First-principles data

DFT (PBEsol) run on NbTaCN (space group R3m) finished: lattice constant a = 3.123 Å, lattice constant c = 15.36 Å, D_calc = 11.51 g/cc, average nearest-neighbor distance = 2.178 Å, closest atom–atom distance = 2.153 Å